Calculated properties

* a Se vacancy with added 2 F near the interface of amorphous Al2O3 on monolayer WSe2, 1.6 Å into the monolayer WSe2 from interface 1: HSE06+D3(BJ) (remark: one site in one model; shallow levels aren't counted; the passivant doesn't stay bonded at the defect; includes a wider rearrangement of the stack) stable charge with the Fermi level at the VBM of monolayer WSe2 0.00 e, stable charge with the Fermi level at the CBM of monolayer WSe2 -3 e